Simulation summary

When the isolated neutral C–In diatomic system (lowest electronic state found, classical scattering by the repulsive part of the potential, C striking In at rest, by laboratory energy) is calculated with scalar-relativistic r2SCAN (remark: not checked against measurements), the nuclear stopping cross section at 110 eV is 50.7 eV Å², the nuclear stopping cross section at 331 eV is 87.3 eV Å², the nuclear stopping cross section at 1105 eV is 142 eV Å² and the nuclear stopping cross section at 3314 eV is 185 eV Å².